DFT results

Crystal  Symmetry  Case  Theory  dNN(In) at the dislocation core [angstrom]  Löwdin charge on In at the dislocation core [e]  Distance from the dislocation core center to the most stable site [angstrom]  Excess Voronoi volume of its most stable site in the clean dislocation core [%]
tungsten  No. 229  In on W's site at the 1/2⟨111⟩ 71° mixed dislocation, Burgers vector 1/2⟨111⟩, line along ⟨111⟩, glide plane (110), one defect per 8.2 Å of line  PBEsol  2.76  -0.77  2.3  13.0